crystal  space group  case  functional  remark  result
CaCu5-type LaCo5  P6/mmm  at 9 GPa  DFT-PBEsol  -  change in volume -5.282 %
CdMnTe2  Cm  -  DFT-PBEsol  doubtful  hole mass (harmonic mean over directions) 0.377 m_e
GaAl4As5  R3m  -  rVV10  -  computed band gap 1.1 eV
CaGa2  P63/mmc  +1% biaxial strain in the (0001) plane  DFT-r2SCAN  -  lowest optical phonon at the zone centre (negative if imaginary) 110.0 cm⁻¹